4H SiC(0001)A on AlGaN2(010) [Pmc2_1] [wurtzite (10-10)], coincidence cell 4 / r²SCAN+rVV10 / work of separation (WoS): 3.92 J m-2 / shortest interatomic distance across the interface: 1.79 Å / interface dipole potential: -0.304 eV
I-42m Cu2HgSiTe4(001) on Pm-3m SrTiO3(100) / r²SCAN+rVV10 / work of separation (WoS): 0.652 J m-2 / shortest interatomic distance across the interface: 1.92 Å / interface dipole potential: 1.92 eV
PtCoO2(0001) [R-3m] on SnO2(101) [P4_2/mnm] / r²SCAN+rVV10 (remark: this method failed a lab check: work of separation) / work of separation (WoS): 3.97 J m-2
P-3m1 MgBr2(0001) on P21/m ZrS3(001) / r²SCAN+rVV10 / work of separation (WoS): 0.211 J m-2 / shortest interatomic distance across the interface: 3.61 Å / interface dipole potential: -0.00950 eV
P63/mmc Mg(0001) on Pm-3m ErMg(110), fit 2 / r²SCAN+rVV10 / work of separation (WoS): 1.65 J m-2 / shortest interatomic distance across the interface: 2.90 Å / Φ(Mg) − Φ(ErMg): 0.0266 eV
Ag2SiS3(001) [P2_1/c] on AlP(110) [F-43m] / r²SCAN+rVV10 / work of separation (WoS): 0.624 J m-2 / shortest interatomic distance across the interface: 2.36 Å / interface dipole potential: -0.169 eV
ScN(100) [Fm-3m] on AlN(10-10) [P6_3mc] / r²SCAN+rVV10 / work of separation (WoS): 1.81 J m-2 / shortest interatomic distance across the interface: 1.98 Å / interface dipole potential: -0.704 eV
Cu(110) [Fm-3m] on BaSnO3(110) [Pm-3m], coincidence cell 2 / r²SCAN+rVV10 (remark: this method failed a lab check: work of separation) / work of separation (WoS): 1.78 J m-2
AlN(0001)B [P6_3mc] on 6H SiC(0001)A, coincidence cell 3 / r²SCAN+rVV10 / work of separation (WoS): 7.21 J m-2 / shortest interatomic distance across the interface: 1.82 Å / interface dipole potential: -1.73 eV
W(110) [Im-3m] on MgAl2O4(110) [Fd-3m] / r²SCAN+rVV10 (remark: this method failed a lab check: work of separation) / work of separation (WoS): 1.80 J m-2
Pnma SrSnO3(001) on F-43m InP(110) / r²SCAN+rVV10 / work of separation (WoS): 1.57 J m-2 / shortest interatomic distance across the interface: 1.61 Å / interface dipole potential: -0.309 eV
Ca2V2O7(100) [P-1] on Al2O3(01-12) [R-3c] / r²SCAN+rVV10 / work of separation (WoS): 1.68 J m-2 / shortest interatomic distance across the interface: 1.81 Å / interface dipole potential: -0.235 eV
VH2(110) [Fm-3m] on Li3Sb(111) [Fm-3m], coincidence cell 2 / r²SCAN+rVV10 (remark: this method failed a lab check: work of separation) / work of separation (WoS): 1.27 J m-2
Pt(111) [Fm-3m] on ZrNi3(10-10) [P6_3/mmc] / r²SCAN+rVV10 / work of separation (WoS): 4.69 J m-2 / shortest interatomic distance across the interface: 2.39 Å / Φ(Pt) − Φ(ZrNi3): 0.897 eV
BiOCl(001) [P4/nmm] on PbTi3O7(001) [P2_1/m] / r²SCAN+rVV10 / work of separation (WoS): 0.315 J m-2 / shortest interatomic distance across the interface: 3.01 Å / interface dipole potential: 0.103 eV
P4mm PbTiO3(100) on Pm-3m CsPbCl3(100) / r²SCAN+rVV10 / work of separation (WoS): 1.08 J m-2 / shortest interatomic distance across the interface: 2.57 Å / interface dipole potential: -0.263 eV
Fm-3m Li3Sb(110) on F-43m CdTe(110) / r²SCAN+rVV10 / work of separation (WoS): 1.04 J m-2 / shortest interatomic distance across the interface: 2.78 Å / interface dipole potential: -0.0859 eV
Cu(100) [Fm-3m] on BaSiF6(10-10) [R-3m] / r²SCAN+rVV10 (remark: this method failed a lab check: work of separation) / work of separation (WoS): 0.344 J m-2
RbCl(100) [Fm-3m] on SrSi6N8(100) [Imm2] / r²SCAN+rVV10 / work of separation (WoS): 0.986 J m-2 / shortest interatomic distance across the interface: 2.27 Å / interface dipole potential: -2.61 eV
MgF2(101) [P4_2/mnm] on MoS2(0001) [P6_3/mmc] / r²SCAN+rVV10 / work of separation (WoS): 0.284 J m-2 / shortest interatomic distance across the interface: 3.00 Å / interface dipole potential: 0.190 eV
Pnma PtSi(101) on Pnma Ni2Si(101), fit 2 / r²SCAN+rVV10 / work of separation (WoS): 3.64 J m-2 / shortest interatomic distance across the interface: 2.27 Å / Φ(PtSi) − Φ(Ni2Si): 0.0891 eV
LaBi(100) [Fm-3m] on Li3Sb(110) [Fm-3m], coincidence cell 2 / r²SCAN+rVV10 (remark: this method failed a lab check: work of separation) / work of separation (WoS): 0.647 J m-2
Re(0001) on MoN(0001) (δ-MoN structure) / r²SCAN+rVV10 / interfacial cleavage energy: 4.08 J m-2 / adhesion energy W_ad (capped at twice the metal's surface energy): 4.08 J m-2 / equilibrium contact angle: 74.1 ° / vertical distance across the interface: 1.06 Å
F-43m InP(111)B on P63/mmc YSF(0001) / r²SCAN+rVV10 / work of separation (WoS): 0.631 J m-2 / shortest interatomic distance across the interface: 2.14 Å / interface dipole potential: -0.502 eV
CdCl2(0001) [R-3m] on TiS2(0001) [P-3m1], coincidence cell 2 / r²SCAN+rVV10 / work of separation (WoS): 0.210 J m-2 / shortest interatomic distance across the interface: 3.34 Å / interface dipole potential: -0.168 eV
Ni(111) [Fm-3m] on GaN(0001)A [P6_3mc] / r²SCAN+rVV10 (remark: this method failed a lab check: work of separation) / work of separation (WoS): 3.46 J m-2
LiF(100) [Fm-3m] on KAgO(110) [I4/mmm] / r²SCAN+rVV10 / work of separation (WoS): 0.362 J m-2 / shortest interatomic distance across the interface: 2.04 Å / interface dipole potential: 0.668 eV
CdTe(111)B [F-43m] on Al2O3(0001) [R-3c], coincidence cell 2 / r²SCAN+rVV10 / work of separation (WoS): 1.08 J m-2 / shortest interatomic distance across the interface: 2.26 Å / interface dipole potential: -1.03 eV
CsF(100) [Fm-3m] on Sc2O3(100) [Ia-3] / r²SCAN+rVV10 / work of separation (WoS): 1.35 J m-2 / shortest interatomic distance across the interface: 2.06 Å / interface dipole potential: -1.14 eV
ZrO2(101) [P4_2/nmc] on InSiTe3(0001) [P-31m] / r²SCAN+rVV10 / work of separation (WoS): 0.322 J m-2 / shortest interatomic distance across the interface: 3.23 Å / interface dipole potential: 0.612 eV
NiAl(110) [Pm-3m] on Sr3Sn2O7(100) [Cmcm] / r²SCAN+rVV10 (remark: this method failed a lab check: work of separation) / work of separation (WoS): 1.04 J m-2
Pt(111) [Fm-3m] on HfSi(001) [Pnma], coincidence cell 4 / r²SCAN+rVV10 / work of separation (WoS): 5.09 J m-2 / shortest interatomic distance across the interface: 2.27 Å / Φ(Pt) − Φ(HfSi): 2.02 eV